Relaxed structures from a DFT study of Ru at the coincidence interface of Ir(111) with TiN(001)

They can include metastable forms and reference structures, such as a clean host or a free molecule. Learned potentials proposed many of the starting structures, and made any amorphous part.

A periodic cell (Ir95N44RuTi44), relaxed in r2SCAN with the first 38 atoms held:
184
Lattice="-2.7187 9.4178 0 -10.8748 0 0 0.2571 1.3973 22.3014" pbc="T T T"
N -5.937 3.401 18.472
N -7.629 5.966 18.516
N -6.96 10.257 18.512
N -11.836 6.86 18.606
N -2.69 9.404 18.612
N -8.371 1.734 18.723
N -9.361 8.602 18.7
Ti -6.284 1.342 18.767
Ti -10.405 1.964 18.813
N -1.811 2.458 18.809
Ti -3.92 2.897 18.772
Ti -7.946 3.894 18.773
N -10.057 4.355 18.791
Ti -1.383 4.905 18.84
N -3.48 5.051 18.765
Ti -5.589 5.459 18.767
Ti -9.641 6.406 18.839
Ti -3.129 7.415 18.84
N -5.197 7.61 18.753
Ti -7.311 8.134 18.844
Ti -11.398 8.884 18.81
Ti -4.929 9.83 18.854
Ir -3.888 4.589 20.838
Ir -7.953 2.192 20.867
Ir -2.466 2.212 20.887
Ir -9.377 4.56 20.905
Ir -5.247 6.966 20.889
Ir -9.305 9.245 20.907
Ir -5.199 2.216 21.119
Ir -6.604 4.586 21.119
Ir -7.972 6.931 21.127
Ir -6.56 9.273 21.144
Ir -10.712 6.916 21.18
Ir -2.5 6.92 21.243
Ir -12.048 9.262 21.243
Ir -3.856 9.263 21.194
Ir -10.679 2.202 21.27
Ir -1.155 4.558 21.277
Ir -8.268 2.353 0.949
Ir -9.618 9.413 0.936
Ir -5.509 2.382 0.983
Ir -2.814 2.36 1.041
Ir -9.617 4.712 1.039
Ir -6.868 4.725 0.995
Ir -4.177 4.73 1.011
Ir -8.25 7.071 1.013
Ir -5.516 7.096 1.042
Ir -6.871 9.463 1.008
Ir -10.939 2.375 1.126
Ir -1.427 4.71 1.143
Ir -10.954 7.092 1.089
Ir -2.788 7.061 1.134
Ir -12.307 9.448 1.109
Ir -4.16 9.428 1.093
Ir -6.886 1.583 3.202
Ir -4.186 1.582 3.237
Ir -8.231 3.934 3.221
Ir -5.536 3.932 3.216
Ir -6.89 6.289 3.211
Ir -8.248 8.653 3.207
Ir -9.573 1.593 3.297
Ir -1.444 1.581 3.263
Ir -10.928 3.942 3.313
Ir -2.822 3.927 3.263
Ir -12.293 6.292 3.298
Ir -9.586 6.3 3.265
Ir -4.186 6.282 3.26
Ir -5.544 8.647 3.254
Ir -2.789 8.646 3.282
Ir -10.94 8.657 3.278
Ir -2.822 0.79 5.446
Ir -4.182 3.15 5.449
Ir -2.796 5.504 5.444
Ir -4.162 7.857 5.435
Ir -8.225 0.803 5.523
Ir -5.544 0.802 5.481
Ir -0.07 0.807 5.476
Ir -6.897 3.149 5.482
Ir -9.577 3.159 5.525
Ir -1.439 3.157 5.462
Ir -10.936 5.519 5.529
Ir -8.248 5.504 5.493
Ir -5.551 5.505 5.452
Ir -12.298 7.873 5.504
Ir -9.598 7.864 5.509
Ir -6.912 7.874 5.464
Ir -2.809 2.354 7.622
Ir -4.164 4.725 7.614
Ir -5.541 7.101 7.61
Ir -2.808 7.074 7.634
Ir -4.177 9.421 7.617
Ru -6.894 9.464 7.623
Ir -10.957 2.378 7.66
Ir -5.528 2.373 7.681
Ir -6.892 4.722 7.69
Ir -1.442 4.731 7.653
Ir -8.243 7.076 7.708
Ir -12.313 9.437 7.71
Ir -8.208 2.371 7.819
Ir -9.571 4.731 7.814
Ir -10.944 7.096 7.803
Ir -9.586 9.427 7.767
Ir -4.144 1.561 9.828
Ir -1.44 1.576 9.837
Ir -5.484 3.946 9.847
Ir -2.793 3.932 9.831
Ir -4.187 6.289 9.819
Ir -5.564 8.635 9.806
Ir -9.652 1.545 9.904
Ir -11.024 3.9 9.874
Ir -6.857 6.296 9.862
Ir -1.532 6.266 9.868
Ir -8.221 8.638 9.898
Ir -2.877 8.638 9.853
Ir -6.823 1.545 10.183
Ir -8.253 3.897 10.24
Ir -9.642 6.28 10.242
Ir -11.049 8.639 10.183
Ti -1.739 2.675 12.14
Ti -3.436 5.127 12.1
Ti -5.127 7.566 12.119
Ti -6.804 10.088 12.247
N -6.329 1.287 12.316
Ti -8.468 1.724 12.276
Ti -5.848 3.335 12.276
Ti -10.192 4.255 12.284
Ti -7.62 5.982 12.284
Ti -11.921 6.87 12.298
Ti -9.366 8.547 12.272
N -11.47 8.954 12.332
Ti -2.793 9.549 12.262
N -8.048 3.849 12.367
N -9.744 6.401 12.372
N -7.231 8.053 12.514
N -4.801 9.817 12.537
N -10.559 2.198 12.564
N -3.812 3.005 12.55
N -1.377 4.708 12.598
N -5.511 5.535 12.557
N -3.082 7.221 12.572
Ti -6.308 1.264 14.436
N -8.407 1.704 14.447
N -5.922 3.401 14.429
N -7.648 5.961 14.445
N -9.383 8.549 14.431
N -6.904 10.246 14.429
Ti -10.527 2.122 14.539
Ti -3.764 2.942 14.468
Ti -8.059 3.852 14.455
N -10.134 4.287 14.523
Ti -1.358 4.738 14.54
Ti -5.516 5.505 14.473
Ti -9.758 6.412 14.467
N -11.858 6.841 14.473
Ti -3.091 7.306 14.497
N -5.166 7.678 14.546
Ti -7.261 8.106 14.467
Ti -11.493 8.969 14.475
N -2.71 9.412 14.467
Ti -4.803 9.832 14.496
N -1.734 2.551 14.582
N -3.446 5.111 14.593
Ti -5.925 3.375 16.538
N -6.307 1.271 16.568
Ti -8.391 1.693 16.576
N -3.818 2.975 16.633
N -8.036 3.834 16.578
N -5.538 5.55 16.631
Ti -7.661 6.027 16.576
N -9.742 6.425 16.606
Ti -11.825 6.878 16.611
N -7.278 8.11 16.63
Ti -9.371 8.586 16.563
N -11.467 8.988 16.61
Ti -2.727 9.407 16.621
Ti -6.913 10.201 16.577
N -10.507 2.146 16.699
Ti -1.723 2.559 16.744
Ti -10.133 4.254 16.683
N -1.346 4.682 16.721
Ti -3.446 5.131 16.689
N -3.091 7.256 16.68
Ti -5.184 7.666 16.659
N -4.82 9.81 16.669

A periodic cell (Ir95N44RuTi44), relaxed in r2SCAN with the first 38 atoms held:
184
Lattice="-2.7187 9.4178 0 -10.8748 0 0 0.2571 1.3973 22.3014" pbc="T T T"
N -5.937 3.401 18.472
N -7.629 5.966 18.516
N -6.96 10.257 18.512
N -11.836 6.86 18.606
N -2.69 9.404 18.612
N -8.371 1.734 18.723
N -9.361 8.602 18.7
Ti -6.284 1.342 18.767
Ti -10.405 1.964 18.813
N -1.811 2.458 18.809
Ti -3.92 2.897 18.772
Ti -7.946 3.894 18.773
N -10.057 4.355 18.791
Ti -1.383 4.905 18.84
N -3.48 5.051 18.765
Ti -5.589 5.459 18.767
Ti -9.641 6.406 18.839
Ti -3.129 7.415 18.84
N -5.197 7.61 18.753
Ti -7.311 8.134 18.844
Ti -11.398 8.884 18.81
Ti -4.929 9.83 18.854
Ir -3.888 4.589 20.838
Ir -7.953 2.192 20.867
Ir -2.466 2.212 20.887
Ir -9.377 4.56 20.905
Ir -5.247 6.966 20.889
Ir -9.305 9.245 20.907
Ir -5.199 2.216 21.119
Ir -6.604 4.586 21.119
Ir -7.972 6.931 21.127
Ir -6.56 9.273 21.144
Ir -10.712 6.916 21.18
Ir -2.5 6.92 21.243
Ir -12.048 9.262 21.243
Ir -3.856 9.263 21.194
Ir -10.679 2.202 21.27
Ir -1.155 4.558 21.277
Ir -9.617 9.414 0.936
Ir -8.267 2.353 0.95
Ir -5.51 2.383 0.983
Ir -2.812 2.361 1.042
Ir -9.616 4.711 1.04
Ir -6.868 4.725 0.995
Ir -4.177 4.729 1.011
Ir -8.25 7.07 1.013
Ir -5.516 7.096 1.042
Ir -6.87 9.464 1.007
Ir -10.939 2.375 1.127
Ir -1.427 4.709 1.142
Ir -10.952 7.091 1.09
Ir -2.787 7.061 1.133
Ir -12.306 9.447 1.107
Ir -4.159 9.429 1.093
Ir -6.884 1.582 3.209
Ir -4.185 1.584 3.236
Ir -8.23 3.935 3.223
Ir -5.536 3.934 3.216
Ir -6.887 6.294 3.212
Ir -8.248 8.651 3.207
Ir -9.57 1.591 3.292
Ir -1.442 1.58 3.267
Ir -10.925 3.944 3.315
Ir -2.82 3.929 3.263
Ir -12.295 6.293 3.294
Ir -9.585 6.298 3.268
Ir -4.183 6.282 3.259
Ir -5.542 8.646 3.253
Ir -2.787 8.646 3.281
Ir -10.939 8.655 3.278
Ir -2.809 0.797 5.434
Ir -4.181 3.153 5.45
Ir -2.792 5.504 5.444
Ir -4.16 7.853 5.433
Ir -10.94 0.808 5.475
Ir -8.227 0.803 5.527
Ir -5.552 0.808 5.468
Ir -9.577 3.166 5.534
Ir -6.899 3.152 5.483
Ir -1.435 3.159 5.461
Ir -10.931 5.516 5.538
Ir -8.252 5.501 5.503
Ir -5.552 5.504 5.452
Ir -12.296 7.872 5.504
Ir -9.599 7.864 5.512
Ir -6.913 7.866 5.458
Ir -2.801 2.363 7.622
Ir -4.165 4.729 7.614
Ir -5.538 7.09 7.61
Ir -2.804 7.071 7.634
Ir -4.168 9.414 7.616
Ir -6.894 9.462 7.622
Ir -10.95 2.384 7.661
Ir -5.536 2.381 7.682
Ir -6.903 4.716 7.695
Ir -1.436 4.723 7.653
Ir -8.257 7.056 7.717
Ir -12.316 9.44 7.71
Ir -8.218 2.38 7.819
Ru -9.573 4.731 7.812
Ir -10.943 7.083 7.8
Ir -9.597 9.422 7.775
Ir -4.142 1.565 9.831
Ir -1.436 1.577 9.837
Ir -2.79 3.93 9.833
Ir -4.184 6.286 9.82
Ir -5.56 8.631 9.812
Ir -9.652 1.548 9.907
Ir -11.016 3.904 9.866
Ir -5.482 3.945 9.851
Ir -6.855 6.292 9.864
Ir -1.529 6.262 9.867
Ir -8.223 8.635 9.91
Ir -2.874 8.637 9.853
Ir -6.824 1.546 10.185
Ir -8.249 3.897 10.213
Ir -9.641 6.28 10.213
Ir -11.047 8.641 10.184
Ti -1.738 2.675 12.14
Ti -3.432 5.129 12.103
Ti -5.125 7.568 12.119
Ti -6.8 10.095 12.244
N -6.328 1.29 12.317
Ti -8.466 1.737 12.277
Ti -5.845 3.339 12.279
Ti -10.186 4.261 12.281
Ti -7.622 5.981 12.282
Ti -11.915 6.869 12.295
Ti -9.364 8.548 12.271
N -11.467 8.953 12.33
Ti -2.789 9.553 12.261
N -8.047 3.852 12.364
N -9.739 6.401 12.366
N -7.225 8.056 12.517
N -4.798 9.822 12.539
N -10.557 2.202 12.561
N -3.809 3.006 12.554
N -1.372 4.708 12.595
N -5.508 5.536 12.557
N -3.079 7.223 12.571
Ti -6.306 1.264 14.435
N -8.406 1.705 14.447
N -5.921 3.403 14.429
N -7.647 5.963 14.444
N -9.381 8.55 14.432
N -6.903 10.248 14.431
Ti -10.526 2.124 14.537
Ti -3.761 2.945 14.469
Ti -8.059 3.856 14.459
N -10.132 4.289 14.522
Ti -1.355 4.738 14.539
Ti -5.515 5.508 14.473
Ti -9.756 6.413 14.47
N -11.856 6.842 14.472
Ti -3.088 7.306 14.495
N -5.164 7.679 14.547
Ti -7.261 8.106 14.465
Ti -11.491 8.97 14.472
N -2.708 9.413 14.465
Ti -4.801 9.834 14.495
N -1.731 2.552 14.584
N -3.444 5.112 14.591
Ti -5.924 3.376 16.538
N -6.306 1.272 16.568
Ti -8.39 1.695 16.575
N -3.818 2.976 16.634
N -8.035 3.835 16.579
N -5.536 5.55 16.631
Ti -7.661 6.028 16.575
N -9.742 6.425 16.608
Ti -11.824 6.878 16.61
N -7.277 8.112 16.63
Ti -9.371 8.587 16.563
N -11.467 8.988 16.609
Ti -2.725 9.407 16.621
Ti -6.912 10.201 16.577
N -10.506 2.146 16.699
Ti -1.722 2.56 16.744
Ti -10.132 4.255 16.681
N -1.345 4.682 16.721
Ti -3.445 5.132 16.688
N -3.09 7.256 16.68
Ti -5.183 7.667 16.659
N -4.819 9.81 16.67

A periodic cell (Ir95N44RuTi44), relaxed in r2SCAN with the first 38 atoms held:
184
Lattice="-2.7187 9.4178 0 -10.8748 0 0 0.2571 1.3973 22.3014" pbc="T T T"
N -5.937 3.401 18.472
N -7.629 5.966 18.516
N -6.96 10.257 18.512
N -11.836 6.86 18.606
N -2.69 9.404 18.612
N -8.371 1.734 18.723
N -9.361 8.602 18.7
Ti -6.284 1.342 18.767
Ti -10.405 1.964 18.813
N -1.811 2.458 18.809
Ti -3.92 2.897 18.772
Ti -7.946 3.894 18.773
N -10.057 4.355 18.791
Ti -1.383 4.905 18.84
N -3.48 5.051 18.765
Ti -5.589 5.459 18.767
Ti -9.641 6.406 18.839
Ti -3.129 7.415 18.84
N -5.197 7.61 18.753
Ti -7.311 8.134 18.844
Ti -11.398 8.884 18.81
Ti -4.929 9.83 18.854
Ir -3.888 4.589 20.838
Ir -7.953 2.192 20.867
Ir -2.466 2.212 20.887
Ir -9.377 4.56 20.905
Ir -5.247 6.966 20.889
Ir -9.305 9.245 20.907
Ir -5.199 2.216 21.119
Ir -6.604 4.586 21.119
Ir -7.972 6.931 21.127
Ir -6.56 9.273 21.144
Ir -10.712 6.916 21.18
Ir -2.5 6.92 21.243
Ir -12.048 9.262 21.243
Ir -3.856 9.263 21.194
Ir -10.679 2.202 21.27
Ir -1.155 4.558 21.277
Ir -8.269 2.352 0.949
Ir -9.62 9.412 0.935
Ir -5.511 2.382 0.982
Ir -2.813 2.36 1.041
Ir -9.619 4.71 1.039
Ir -6.869 4.724 0.995
Ir -4.178 4.728 1.011
Ir -8.251 7.069 1.013
Ir -5.517 7.094 1.042
Ir -6.872 9.463 1.008
Ir -10.941 2.374 1.128
Ir -1.428 4.709 1.143
Ir -10.956 7.09 1.09
Ir -2.788 7.06 1.134
Ir -12.308 9.447 1.109
Ir -4.16 9.427 1.093
Ir -6.886 1.58 3.206
Ir -4.186 1.583 3.236
Ir -8.233 3.933 3.22
Ir -5.536 3.932 3.215
Ir -6.891 6.29 3.215
Ir -8.25 8.65 3.205
Ir -9.574 1.592 3.297
Ir -1.446 1.575 3.264
Ir -10.93 3.942 3.315
Ir -2.822 3.927 3.264
Ir -12.295 6.288 3.3
Ir -9.586 6.299 3.261
Ir -4.187 6.281 3.256
Ir -5.544 8.644 3.254
Ir -2.789 8.643 3.283
Ir -10.942 8.654 3.279
Ir -2.812 0.796 5.435
Ir -4.182 3.15 5.449
Ir -4.161 7.852 5.435
Ir -8.23 0.799 5.527
Ir -5.554 0.805 5.465
Ir -0.071 0.805 5.476
Ir -6.901 3.148 5.479
Ir -9.581 3.158 5.527
Ir -1.437 3.165 5.471
Ir -10.946 5.512 5.543
Ir -8.253 5.5 5.492
Ir -5.549 5.501 5.451
Ir -2.788 5.498 5.455
Ir -12.301 7.868 5.504
Ir -9.603 7.861 5.509
Ir -6.914 7.863 5.455
Ir -2.8 2.37 7.622
Ir -4.158 4.723 7.614
Ir -5.538 7.087 7.609
Ir -2.804 7.059 7.636
Ir -6.902 9.449 7.619
Ir -4.173 9.422 7.616
Ir -10.965 2.383 7.661
Ir -5.537 2.379 7.677
Ir -6.896 4.712 7.689
Ru -1.451 4.72 7.659
Ir -8.254 7.062 7.709
Ir -12.316 9.427 7.711
Ir -8.217 2.369 7.821
Ir -9.584 4.734 7.816
Ir -10.957 7.08 7.801
Ir -9.6 9.428 7.774
Ir -4.151 1.557 9.826
Ir -1.445 1.576 9.839
Ir -5.489 3.938 9.848
Ir -2.797 3.926 9.832
Ir -4.189 6.281 9.819
Ir -5.567 8.625 9.809
Ir -9.659 1.54 9.904
Ir -11.032 3.896 9.867
Ir -6.863 6.285 9.862
Ir -1.538 6.256 9.863
Ir -8.232 8.628 9.908
Ir -2.884 8.634 9.853
Ir -6.833 1.54 10.185
Ir -8.263 3.89 10.239
Ir -9.657 6.267 10.246
Ir -11.057 8.633 10.182
Ti -1.733 2.676 12.144
Ti -3.431 5.131 12.106
Ti -5.123 7.571 12.118
Ti -6.798 10.096 12.243
N -6.329 1.288 12.317
Ti -8.469 1.732 12.277
Ti -5.844 3.336 12.275
Ti -10.192 4.259 12.29
Ti -7.619 5.983 12.282
Ti -11.918 6.867 12.303
Ti -9.367 8.555 12.266
N -11.468 8.954 12.331
Ti -2.788 9.55 12.262
N -8.046 3.852 12.367
N -9.74 6.404 12.373
N -7.225 8.057 12.516
N -4.798 9.82 12.539
N -10.556 2.202 12.562
N -3.808 3.006 12.551
N -1.374 4.711 12.597
N -5.51 5.538 12.556
N -3.078 7.224 12.571
Ti -6.306 1.265 14.436
N -8.406 1.705 14.447
N -5.92 3.402 14.429
N -7.646 5.964 14.445
N -9.381 8.551 14.432
N -6.903 10.248 14.43
Ti -10.526 2.123 14.539
Ti -3.762 2.945 14.468
Ti -8.057 3.855 14.456
N -10.132 4.289 14.522
Ti -1.356 4.739 14.542
Ti -5.515 5.507 14.472
Ti -9.755 6.416 14.465
N -11.857 6.843 14.472
Ti -3.09 7.308 14.497
N -5.165 7.68 14.548
Ti -7.26 8.108 14.465
Ti -11.491 8.97 14.474
N -2.709 9.413 14.466
Ti -4.801 9.834 14.496
N -1.732 2.552 14.582
N -3.445 5.112 14.59
Ti -5.924 3.376 16.538
N -6.306 1.272 16.568
Ti -8.39 1.695 16.576
N -3.818 2.976 16.633
N -8.035 3.835 16.578
N -5.537 5.55 16.631
Ti -7.66 6.029 16.576
N -9.742 6.426 16.606
Ti -11.824 6.878 16.61
N -7.277 8.112 16.63
Ti -9.37 8.588 16.564
N -11.467 8.989 16.61
Ti -2.725 9.408 16.621
Ti -6.912 10.202 16.577
N -10.506 2.147 16.699
Ti -1.722 2.56 16.744
Ti -10.132 4.255 16.681
N -1.345 4.683 16.721
Ti -3.445 5.132 16.689
N -3.091 7.257 16.68
Ti -5.183 7.667 16.659
N -4.819 9.811 16.67

A periodic cell (Ir95N44RuTi44), relaxed in r2SCAN with the first 38 atoms held:
184
Lattice="-2.7187 9.4178 0 -10.8748 0 0 0.2571 1.3973 22.3014" pbc="T T T"
N -5.937 3.401 18.472
N -7.629 5.966 18.516
N -6.96 10.257 18.512
N -11.836 6.86 18.606
N -2.69 9.404 18.612
N -8.371 1.734 18.723
N -9.361 8.602 18.7
Ti -6.284 1.342 18.767
Ti -10.405 1.964 18.813
N -1.811 2.458 18.809
Ti -3.92 2.897 18.772
Ti -7.946 3.894 18.773
N -10.057 4.355 18.791
Ti -1.383 4.905 18.84
N -3.48 5.051 18.765
Ti -5.589 5.459 18.767
Ti -9.641 6.406 18.839
Ti -3.129 7.415 18.84
N -5.197 7.61 18.753
Ti -7.311 8.134 18.844
Ti -11.398 8.884 18.81
Ti -4.929 9.83 18.854
Ir -3.888 4.589 20.838
Ir -7.953 2.192 20.867
Ir -2.466 2.212 20.887
Ir -9.377 4.56 20.905
Ir -5.247 6.966 20.889
Ir -9.305 9.245 20.907
Ir -5.199 2.216 21.119
Ir -6.604 4.586 21.119
Ir -7.972 6.931 21.127
Ir -6.56 9.273 21.144
Ir -10.712 6.916 21.18
Ir -2.5 6.92 21.243
Ir -12.048 9.262 21.243
Ir -3.856 9.263 21.194
Ir -10.679 2.202 21.27
Ir -1.155 4.558 21.277
Ir -8.268 2.351 0.949
Ir -9.619 9.412 0.935
Ir -5.511 2.381 0.982
Ir -2.813 2.358 1.041
Ir -9.618 4.71 1.039
Ir -6.868 4.724 0.995
Ir -4.178 4.728 1.01
Ir -8.251 7.069 1.014
Ir -5.516 7.095 1.042
Ir -6.871 9.462 1.007
Ir -10.94 2.373 1.127
Ir -1.428 4.708 1.143
Ir -10.955 7.09 1.091
Ir -2.788 7.06 1.134
Ir -12.308 9.446 1.109
Ir -4.16 9.427 1.093
Ir -6.885 1.579 3.207
Ir -4.188 1.583 3.232
Ir -8.231 3.932 3.221
Ir -5.536 3.931 3.216
Ir -6.889 6.291 3.216
Ir -8.248 8.65 3.206
Ir -9.571 1.592 3.294
Ir -1.446 1.576 3.267
Ir -10.928 3.94 3.314
Ir -2.822 3.925 3.263
Ir -12.295 6.289 3.3
Ir -9.586 6.297 3.266
Ir -4.186 6.277 3.256
Ir -5.542 8.644 3.254
Ir -2.789 8.643 3.283
Ir -10.941 8.655 3.279
Ir -2.803 0.79 5.443
Ir -2.797 5.502 5.445
Ir -4.16 7.862 5.445
Ir -8.229 0.799 5.526
Ir -5.55 0.804 5.467
Ir -0.077 0.798 5.485
Ir -6.898 3.145 5.479
Ir -4.181 3.147 5.45
Ir -9.58 3.155 5.527
Ir -1.438 3.153 5.461
Ir -10.938 5.515 5.53
Ir -8.249 5.499 5.495
Ir -5.55 5.503 5.451
Ir -12.3 7.869 5.505
Ir -9.6 7.862 5.511
Ir -6.911 7.864 5.456
Ir -2.798 2.35 7.621
Ir -4.169 4.731 7.614
Ir -5.53 7.098 7.61
Ir -2.813 7.076 7.635
Ru -4.166 9.412 7.617
Ir -6.887 9.451 7.62
Ir -10.963 2.362 7.66
Ir -5.532 2.376 7.679
Ir -6.893 4.704 7.691
Ir -1.443 4.716 7.653
Ir -8.247 7.063 7.71
Ir -12.327 9.432 7.709
Ir -8.214 2.365 7.819
Ir -9.569 4.734 7.817
Ir -10.95 7.09 7.802
Ir -9.599 9.424 7.776
Ir -4.141 1.555 9.83
Ir -1.439 1.564 9.828
Ir -5.483 3.937 9.849
Ir -2.794 3.924 9.832
Ir -4.187 6.284 9.821
Ir -5.559 8.626 9.805
Ir -2.883 8.632 9.85
Ir -9.657 1.538 9.905
Ir -11.024 3.894 9.872
Ir -6.858 6.286 9.861
Ir -1.532 6.257 9.867
Ir -8.226 8.627 9.909
Ir -6.827 1.537 10.183
Ir -8.258 3.889 10.241
Ir -9.647 6.27 10.243
Ir -11.052 8.633 10.181
Ti -1.741 2.677 12.138
Ti -3.435 5.127 12.104
Ti -5.124 7.57 12.122
N -6.331 1.289 12.318
Ti -8.469 1.729 12.275
Ti -5.848 3.337 12.277
Ti -10.194 4.256 12.285
Ti -7.621 5.985 12.282
Ti -11.921 6.871 12.297
Ti -9.368 8.553 12.267
N -11.471 8.954 12.33
Ti -2.792 9.556 12.267
Ti -6.803 10.099 12.251
N -8.047 3.85 12.367
N -9.743 6.403 12.372
N -7.227 8.058 12.513
N -4.801 9.823 12.535
N -10.56 2.202 12.564
N -3.812 3.006 12.554
N -1.377 4.708 12.598
N -5.511 5.537 12.556
N -3.08 7.224 12.57
Ti -6.308 1.265 14.437
N -8.408 1.705 14.448
N -5.923 3.402 14.43
N -7.648 5.964 14.444
N -9.383 8.551 14.432
N -6.905 10.248 14.431
Ti -10.528 2.123 14.539
Ti -3.762 2.945 14.47
Ti -8.06 3.855 14.455
N -10.134 4.289 14.524
Ti -1.357 4.741 14.541
Ti -5.517 5.508 14.473
Ti -9.757 6.415 14.465
N -11.858 6.843 14.473
Ti -3.092 7.307 14.496
N -5.166 7.68 14.546
Ti -7.262 8.107 14.465
Ti -11.493 8.969 14.475
N -2.71 9.414 14.466
Ti -4.802 9.834 14.496
N -1.733 2.552 14.584
N -3.446 5.113 14.591
Ti -5.926 3.377 16.538
N -6.307 1.272 16.569
Ti -8.391 1.694 16.576
N -3.819 2.976 16.634
N -8.036 3.835 16.578
N -5.538 5.55 16.631
Ti -7.661 6.029 16.576
N -9.742 6.425 16.606
Ti -11.825 6.879 16.61
N -7.278 8.112 16.63
Ti -9.371 8.587 16.564
N -11.467 8.988 16.61
Ti -2.727 9.407 16.62
Ti -6.912 10.201 16.576
N -10.507 2.147 16.699
Ti -1.723 2.561 16.744
Ti -10.133 4.255 16.682
N -1.346 4.683 16.721
Ti -3.446 5.133 16.689
N -3.091 7.256 16.68
Ti -5.184 7.667 16.658
N -4.82 9.81 16.67

A periodic cell (Ir95N44RuTi44), relaxed in r2SCAN with the first 38 atoms held:
184
Lattice="-2.7187 9.4178 0 -10.8748 0 0 0.2571 1.3973 22.3014" pbc="T T T"
N -5.937 3.401 18.472
N -7.629 5.966 18.516
N -6.96 10.257 18.512
N -11.836 6.86 18.606
N -2.69 9.404 18.612
N -8.371 1.734 18.723
N -9.361 8.602 18.7
Ti -6.284 1.342 18.767
Ti -10.405 1.964 18.813
N -1.811 2.458 18.809
Ti -3.92 2.897 18.772
Ti -7.946 3.894 18.773
N -10.057 4.355 18.791
Ti -1.383 4.905 18.84
N -3.48 5.051 18.765
Ti -5.589 5.459 18.767
Ti -9.641 6.406 18.839
Ti -3.129 7.415 18.84
N -5.197 7.61 18.753
Ti -7.311 8.134 18.844
Ti -11.398 8.884 18.81
Ti -4.929 9.83 18.854
Ir -3.888 4.589 20.838
Ir -7.953 2.192 20.867
Ir -2.466 2.212 20.887
Ir -9.377 4.56 20.905
Ir -5.247 6.966 20.889
Ir -9.305 9.245 20.907
Ir -5.199 2.216 21.119
Ir -6.604 4.586 21.119
Ir -7.972 6.931 21.127
Ir -6.56 9.273 21.144
Ir -10.712 6.916 21.18
Ir -2.5 6.92 21.243
Ir -12.048 9.262 21.243
Ir -3.856 9.263 21.194
Ir -10.679 2.202 21.27
Ir -1.155 4.558 21.277
Ir -8.268 2.352 0.95
Ir -9.619 9.412 0.935
Ir -5.51 2.382 0.982
Ir -2.814 2.359 1.04
Ir -9.617 4.711 1.039
Ir -6.869 4.725 0.995
Ir -4.178 4.729 1.011
Ir -8.251 7.07 1.014
Ir -5.516 7.095 1.042
Ir -6.871 9.462 1.007
Ir -10.938 2.373 1.127
Ir -1.428 4.709 1.142
Ir -10.955 7.091 1.091
Ir -2.788 7.061 1.134
Ir -12.307 9.447 1.11
Ir -4.16 9.426 1.093
Ir -6.883 1.582 3.201
Ir -4.186 1.581 3.236
Ir -8.232 3.932 3.221
Ir -5.536 3.932 3.215
Ir -6.89 6.291 3.215
Ir -8.25 8.65 3.206
Ir -9.572 1.59 3.3
Ir -1.448 1.579 3.262
Ir -10.928 3.94 3.313
Ir -2.822 3.926 3.263
Ir -12.294 6.287 3.295
Ir -9.587 6.298 3.267
Ir -4.185 6.281 3.26
Ir -5.543 8.645 3.254
Ir -2.787 8.645 3.284
Ir -10.941 8.656 3.281
Ir -2.808 0.794 5.435
Ir -4.182 3.147 5.448
Ir -2.795 5.503 5.445
Ir -4.16 7.853 5.435
Ir -10.933 0.799 5.487
Ir -8.234 0.797 5.538
Ir -5.556 0.805 5.466
Ir -6.9 3.146 5.479
Ir -9.579 3.157 5.526
Ir -1.435 3.154 5.461
Ir -10.939 5.517 5.531
Ir -8.251 5.5 5.496
Ir -5.55 5.502 5.45
Ir -12.298 7.876 5.512
Ir -9.602 7.864 5.512
Ir -6.914 7.866 5.456
Ir -2.801 2.36 7.621
Ir -4.169 4.721 7.614
Ir -5.538 7.09 7.61
Ir -2.803 7.078 7.635
Ir -4.158 9.413 7.617
Ir -6.899 9.455 7.622
Ir -10.952 2.365 7.661
Ir -5.537 2.377 7.679
Ir -6.89 4.716 7.69
Ir -1.448 4.728 7.653
Ir -8.253 7.064 7.713
Ru -12.32 9.438 7.714
Ir -8.219 2.359 7.819
Ir -9.57 4.726 7.815
Ir -10.956 7.099 7.799
Ir -9.612 9.427 7.78
Ir -4.145 1.559 9.83
Ir -1.439 1.571 9.835
Ir -5.487 3.939 9.85
Ir -2.794 3.928 9.833
Ir -4.189 6.283 9.819
Ir -5.561 8.625 9.813
Ir -2.871 8.635 9.848
Ir -9.658 1.538 9.903
Ir -11.025 3.898 9.871
Ir -6.859 6.289 9.864
Ir -1.535 6.263 9.869
Ir -8.225 8.631 9.908
Ir -6.831 1.541 10.182
Ir -8.259 3.892 10.239
Ir -9.646 6.274 10.242
Ir -11.049 8.638 10.155
Ti -1.739 2.674 12.136
Ti -3.434 5.128 12.104
Ti -5.13 7.568 12.122
Ti -6.802 10.095 12.245
N -6.329 1.287 12.317
Ti -8.467 1.724 12.278
Ti -5.848 3.336 12.277
Ti -10.193 4.255 12.284
Ti -7.622 5.982 12.283
Ti -11.92 6.875 12.296
Ti -9.367 8.553 12.267
N -11.467 8.951 12.329
Ti -2.79 9.55 12.271
N -8.047 3.849 12.367
N -9.744 6.403 12.371
N -7.228 8.055 12.517
N -4.801 9.821 12.537
N -10.556 2.199 12.56
N -3.811 3.005 12.553
N -1.376 4.707 12.597
N -5.512 5.535 12.557
N -3.083 7.227 12.569
Ti -6.307 1.264 14.437
N -8.407 1.704 14.447
N -5.922 3.401 14.43
N -7.649 5.963 14.445
N -9.383 8.55 14.432
N -6.905 10.247 14.431
Ti -10.528 2.122 14.538
Ti -3.762 2.944 14.469
Ti -8.06 3.853 14.455
N -10.134 4.287 14.523
Ti -1.357 4.74 14.539
Ti -5.517 5.506 14.473
Ti -9.758 6.414 14.465
N -11.858 6.842 14.472
Ti -3.092 7.306 14.496
N -5.167 7.679 14.547
Ti -7.263 8.106 14.466
Ti -11.492 8.969 14.476
N -2.71 9.412 14.466
Ti -4.803 9.833 14.496
N -1.733 2.55 14.584
N -3.446 5.112 14.59
Ti -5.925 3.376 16.538
N -6.307 1.272 16.569
Ti -8.391 1.693 16.575
N -3.819 2.975 16.633
N -8.036 3.835 16.577
N -5.538 5.55 16.631
Ti -7.662 6.028 16.576
N -9.743 6.425 16.606
Ti -11.825 6.879 16.61
N -7.278 8.111 16.631
Ti -9.372 8.587 16.564
N -11.467 8.988 16.611
Ti -2.726 9.407 16.619
Ti -6.912 10.201 16.577
N -10.507 2.146 16.699
Ti -1.722 2.56 16.744
Ti -10.133 4.254 16.682
N -1.346 4.682 16.721
Ti -3.445 5.131 16.689
N -3.091 7.256 16.68
Ti -5.184 7.666 16.659
N -4.82 9.81 16.67
